PET-OMat-S (machine-learned potential) predicts that cubic V<sub>6</sub>RhGa in Pm-3 has an average volume per atom of 13.7 Å³/atom.
DFT (PBEsol) predicts that orthorhombic SrCaAg in Cmcm has a density of states within about 0.4 eV of the Fermi energy of 0.888 states/eV per atom.
DFT (r2SCAN) predicts that ScTaIr2Sb2 in Pmn21 has a crystallographic density D<sub>x</sub> of 11.60 g/cm^3, a mean nearest-neighbor separation of 2.638 Å, a lattice parameter a of 4.422 Å, a length of lattice vector b of 8.847 Å, a lattice parameter c of 6.248 Å and a mean Sc–neighbor distance (10 nearest neighbors) of 2.975 Å.
hybrid DFT (HSE06) predicts that MgSiN2 in Cm has a crystallographic density D<sub>x</sub> of 3.157 g/cm^3, a mean nearest-neighbor separation of 1.793 Å, a lattice parameter a of 10.11 Å, a length of lattice vector b of 3.010 Å, a lattice parameter c of 5.619 Å and a ∠(a, c) of the conventional cell of 98.31 °. Experiment gives MgSiN2 (Pna21) a density of 3140 kg/m³ (ceramic, 300 K).
SCAN gives tetragonal CdHgSe<sub>2</sub> in P-4m2 ((2+2) SL) an average volume per atom of 28.9 Å³/atom.
PET-OMAD-S (machine-learned potential) gives cubic V<sub>6</sub>PdPt in Pm-3 ((1+1) SL) an incompressibility of 214 GPa.
MACE-MPA-0 (machine-learned potential) gives orthorhombic Mn<sub>2</sub>Ir<sub>5</sub>Rh<sub>5</sub> in Pmmm ((1+1) SL) an incompressibility of 282 GPa.
OFR2 predicts that cubic Rh<sub>2</sub>AlIn in Fm-3m ((1+1) SL) has a ΔH<sub>f</sub> of -0.68 eV atom⁻¹.
HISS gives trigonal Zr<sub>3</sub>Ti<sub>3</sub>CN<sub>2</sub> in P-31m ((2+2) SL) a theoretical bandgap energy of 0.00 eV.
MS0 gives SiGeO4 in I-4 (3 + 3 superlattice) a hole effective mass m<sub>h</sub>* harmonically averaged over directions of 4.693 m_0.
DFT (r2SCAN) predicts that orthorhombic Sc<sub>8</sub>FeRuCo<sub>2</sub> in P2<sub>1</sub>2<sub>1</sub>2 ((2+2) SL) has a ΔH<sub>f</sub> of -0.17 eV atom⁻¹.
PBEsol+SOC predicts that trigonal CuNi in P-3m1 ((2+2) SL) has a magnetic moment of 0.18 μB/atom.